compound, symmetry, system, functional, remark, compression modulus [GPa]
tetragonal EuCo₄Sb₃, P4/mmm, -, MACE-MPA-0 (machine-learned potential), -, 75
cubic TiV₄Mo, F-43m, -, GGA-PBEsol, -, 197
tetragonal Fe₇Pb, I4/mmm, -, GGA-PBEsol, -, 173
SnGaSiN3, Cc, -, MACE-MPA-0 (machine-learned potential), -, 110
cubic BaCa₃O₄, Pm-3m, on the lattice of SrCa3O4, GGA-PBEsol, doubtful: two programs disagree under PBEsol, 148
CoGaAl2, Cmcm, -, HSE, -, 116
tetragonal ZnGa₂GeN₄, I-42m, -, N12, -, 186
monoclinic Sr₂MgCd₃, Cm, -, r²SCAN, -, 33